Simulation summary

r2SCAN gives CoAl (Pm-3m) (in shear on (123) along [-1-11], other stresses relaxed) a modulus of rigidity at low strain of 125 GPa.